Q: What does r2SCAN meta-GGA give for K2NiF4-type barium orthostannate (temperature: 300, carriers: electrons, doping: 19)?
A: The high-frequency dielectric constant ε∞ used in the AMSET calculation is 4.0, the static relative permittivity supplied to AMSET is 17.4, the effective polar optical phonon energy is 50 meV and the longitudinal (P-wave) modulus fed into AMSET is 185 GPa.

Task: estimate the optB86b-vdW result for AgNbO2F2 (Pc).
Answer: formation energy from the elements -2.30 eV atom⁻¹